Computed values

ferroelectric o-phase (Pca21) HfO2 (001) layer between two grounded Mo-terminated MoN (0001) contacts, single-domain film of 8 cation layers, sharp interfaces, MoN (NiAs structure) strained to the film lattice, P relative to cubic fluorite | LDA on r²SCAN+rVV10 geometries (remark: not checked against measurements; the electrode is strained by up to 5.7%) | internal electric field along the film normal (positive along the polarization): 3.5 MV/cm
a shorted capacitor of wurtzite Al0.67Sc0.33N (0001) between Co(0001) electrodes, 8 cation planes thick, ordered alloy with zigzag chains of the rarer cation, hcp Co strained to fit the film, abrupt single-domain model | r²SCAN+rVV10 (remark: not checked against measurements; an electrode reconstructed) | internal electric field along the film normal (positive along the polarization): 0.7 MV/cm
short-circuited W(110)/Hf0.5Zr0.5O2(001)/W(110) capacitor with a polar Pca2_1 film, 8 cation planes thick, ordered alloy, bcc W strained to fit the film, abrupt single-domain model, polarization counted from cubic fluorite, with Mo in place of all the outermost cations and 1 O added for each outermost cation at its top interface, polarized toward the top interface | TASK on r²SCAN+rVV10 geometries (remark: not checked against measurements) | internal electric field along the film normal (positive along the polarization): 4.3 MV/cm
slab of Pca2_1 Hf0.5Zr0.5O2(111) in contact on both sides with the (111) surface of short-circuited iridium electrodes, idealized single-domain stack with sharp interfaces, ordered alloy film of 10 cation planes, its in-plane lattice imposed on cubic close-packed Ir, polarization taken as the change from cubic fluorite | r²SCAN+rVV10 (remark: not checked against measurements) | internal electric field along the film normal (positive along the polarization): 0.6 MV/cm